Simulation summary

1. MoO3 (molybdic oxide), Ta_Mo in a sheet, 25% Ta doping: r2SCAN+rVV10 (remark: doubtful) electron affinity 7.89 eV
2. alpha-niobium subcarbide (Pnma, No. 62), (100)-oriented surface, 5.4 Å thick film: DFT-r2SCAN density of states within about 0.2 eV of the Fermi level 0.930 states/eV per atom